Computed values

non-crystalline SiO<sub>2</sub> with 4.1 surface OH groups per square nanometer, reaction O-H* + Ru(EtCp)2 → O-Ru(EtCp)* + EtCpH (Ru(EtCp)2 = bis(ethylcyclopentadienyl)ruthenium) at a full inhibitor layer of phenylphosphonic acid (bound by PhPO3H2 + OH* → PC6H6O3* + H2O; 3.4 per nm²), less one molecule per cell,, 1.45 nm² supercell, gas pressure 10 Pa by transition-state theory on rev-vdW-DF2//r2SCAN+rVV10 (remark: not checked against measurements; from a constrained structure, not a true saddle; one patch of a glass that a learned potential made; the separated products may be too high; the slab has a lower form; with estimated vibrations) → lg(r<sub>net</sub> / s⁻¹) per site, competing pathways excluded, T = 150 °C -26.1, lg(r<sub>net</sub> / s⁻¹) per site, competing pathways excluded, T = 250 °C -21.8, lg(r<sub>net</sub> / s⁻¹) per site, competing pathways excluded, T = 350 °C -18.8
Co(0001) with 1 ML of H in fcc hollow sites, reaction MoO2Cl2 → MoOCl2* + O*, 0.84 nm² supercell, gas pressure 10 Pa by transition-state theory on rev-vdW-DF2//r2SCAN+rVV10 (remark: this method missed its lab check on sticking probabilities; another reaction may be faster; from a constrained structure, not a true saddle; its electronic state is in doubt; the product can fall back, so it assumes a further step that takes 1 s; with estimated vibrations) → lg(r<sub>net</sub> / s⁻¹) per site, competing pathways excluded, T = 150 °C -39.2, lg(r<sub>net</sub> / s⁻¹) per site, competing pathways excluded, T = 250 °C -34.1, lg(r<sub>net</sub> / s⁻¹) per site, competing pathways excluded, T = 350 °C -30.6, lg(r<sub>net</sub> / s⁻¹) per site, competing pathways excluded, T = 450 °C -28.0
pristine Cu(111), reaction Ta(NtBu)(NMe2)3 → C10H26N4Ta* + H* (by C-H scission; Ta(NtBu)(NMe2)3 = (tert-butylimido)tris(dimethylamido)tantalum) at a full inhibitor layer of aniline (bound by aniline → C6H6N* + ½ H2; 5.4 per nm²), 1.48 nm² supercell, gas pressure 10 Pa by transition-state theory on optB88-vdW//r2SCAN+rVV10 (remark: not checked against measurements; a surface atom is drawn up, over an unknown barrier; from a constrained structure, not a true saddle; the final products' energy is unknown; with estimated vibrations) → lg(r<sub>net</sub> / s⁻¹) per site, competing pathways excluded, T = 150 °C -29.6, lg(r<sub>net</sub> / s⁻¹) per site, competing pathways excluded, T = 250 °C -24.9, lg(r<sub>net</sub> / s⁻¹) per site, competing pathways excluded, T = 350 °C -21.6
non-crystalline HfO<sub>2</sub> with 6.7 surface OH groups per square nanometer, reaction [C4H9S]* + Hf(NO3)4 → NO3* + [C4H9S]Hf(NO3)3 at a full inhibitor layer of butanethiol (bound by BuSH + OH* → C4H9S* + H2O; 3.3 per nm²), less one molecule per cell,, 1.19 nm² supercell, gas pressure 10 Pa by transition-state theory on r2SCAN+rVV10 (remark: not checked against measurements; no saddle was found; one patch of a glass that a learned potential made; the products lie above the transition state; with estimated vibrations) → lg(r<sub>net</sub> / s⁻¹) per site, competing pathways excluded, T = 150 °C -9.5, lg(r<sub>net</sub> / s⁻¹) per site, competing pathways excluded, T = 250 °C -3.8, lg(r<sub>net</sub> / s⁻¹) per site, competing pathways excluded, T = 350 °C -1.6